Computed values

[HSE06 on r2SCAN geometries] amorphous In-Ga-O with In:Ga = 1:2, O atom (bonded to 2 In and 2 Ga at 1.92 to 2.23 Å), quenched, defect-free, sample ID 2 (remark: such values missed their lab check; a learned potential made the glass): ¹⁷O C_Q = 1.61 MHz